Computed values

Q: What does GGA-PBEsol give for the point defect V_Y^0 in MgYPd2 in P4/mmm, tetragonal (32-site supercell)?
A: The D(E) averaged from about 0.4 eV below to about 0.4 eV above E_F is 0.431 states/eV per atom.

Q: What does r2SCANh give for the point defect Ga_Al (next to 3 C) in Al6C3N2 in R-3m, rhombohedral (1 in every 24 substituted)?
A: The calculated largest energy gap near the Fermi level is 0.383 eV and the calculated HOMO-LUMO energy gap ΔE_HL is 0.383 eV.

Q: What does r²SCAN give for Pb4SeTe3 in Cmmm, orthorhombic?
A: The formation energy from the elements is -0.54 eV/atom.

Q: What does HISS+SOC give for the (010) surface of Nb2RhAu2 in Immm (8.0 Å film)?
A: The D(E) averaged from about 0.2 eV below to about 0.2 eV above E_F is 0.613 states/eV per atom.